First-principles data

C_Si near the interface of SiO2 with the polar (0001) and (000-1) faces of 4H-SiC (2.1 Å into the amorphous SiO2 from interface 1, the Si face, (0001), of 4H-SiC against SiO2, at a site bonded to 4 O) was studied in TASK (remark: one site in one model; shallow levels aren't counted; includes a wider rearrangement of the stack), where its energetically favored charge state across the whole 4H-SiC bandgap equals 0.00 e.